We ran r²SCAN on Ti3MoAl [Cmcm] and found that its resistivity times mean free path along worst axis is 19.7 ×10⁻¹⁶ Ω m².
When Mg6Ag5Al [Immm] is calculated with r²SCAN, the bulk modulus is 68 GPa.